Calculated properties

According to LDA, Mg3Cd2ZnSe6 (P1) (P1 order with 50% unlike pairs) (remark: doubtful: it includes the strain energy of another functional's geometry) has an E_form of -0.9 eV per atom.

At the PBEsol level, a 2D form of Hf₃S₅Se shows an electron affinity (EA) of 5.1 eV.

According to PBE, FeScBi₂O₆ (Cm) has a net magnetic moment μ of 0.5 μB per atom.

At the PBEsol level, GaAlTi₂O₆ (R3) shows a net magnetic moment μ of 0.2 μB per atom.

According to PBEsol, Pb₃S₂Se (P3̄m1) (+1.5% strain applied along the [112̄0] axis) has an a of 4.224 angstrom, a lattice parameter c of 20.56 angstrom, a density of 7.923 g/cm3, a mean nearest-neighbour distance of 2.973 angstrom, a min. Pb–1NN distance of 2.950 angstrom and a longest Pb bond length in the first coordination shell of 3.044 angstrom.

At the MACE-MPA-0 (machine-learned potential) level, Fe₂Zr₂AsI (R3m) shows an E_form of -0.2 eV per atom.

According to PBEsol, VTiLa₂O₆ (P4/mmm) (remark: doubtful: it includes the strain energy of another functional's geometry) has an E_form of -3.2 eV per atom.

At the r2SCAN level, Al₄P₃As (I4̄2m) shows a me* of 0.31 m₀.

According to PBE, CaNa₄CS (P6̄m2) ([112̄0]–[0001] shear strain: +4.5%) (remark: doubtful) has a DOS near EF (about ±0.2 eV) of 0.122 states/eV per atom.

According to SevenNet-0 (machine-learned potential), zinc blende HgS has a speed of sound (longitudinal, polycrystalline) of 2.809 km/s, a polycrystalline transverse sound velocity of 1.083 km/s and a Debye temperature ΘD from the average sound velocity of 121.7 K. Measurements on HgS (cinnabar, P3121) find a longitudinal speed of sound of 2.4 km/s and a transverse speed of sound of 1.27 km/s. Measurements on HgS (phase not stated) find a Debye temperature of 152 K (calorimetric, extrapolated to 0 K).

According to AM05, WTiN₂ (P4/mmm) has a volume of 10 A^3/atom.

At the PBE level, Al₂YScN₄ (P4/mmm) shows a theoretical energy gap of 0.4 eV.